1. Na2ZnBr4 (Pnma), +0.8% biaxial strain in the (001) plane: PET-OMat-S (machine-learned potential) strain energy 0.264 meV/atom, direction-averaged in-plane stress σ$_{ip}$ (positive for tension) 0.162 GPa